Computed values

* InGaZnO₄ in the amorphous phase, H atom (neighbours In at 1.81 Å (which has 4 O), In at 2.02 Å (5 O); nearest O at 2.61 and 2.71 Å) at interstitial H (charge -1; as H on metal; nearest metals In at 1.8 Å, In at 2.0 Å, Ga at 3.0 Å, Ga at 3.0 Å and In at 3.1 Å): r²SCAN (remark: such values missed their lab check, which had only other elements; a learned potential made the glass; usually not the lowest form at this charge; includes a lasting rearrangement of the glass) electric quadrupole coupling constant C_Q of the ²H nucleus 0.056 MHz, asymmetry η_Q of the quadrupole coupling tensor 0.35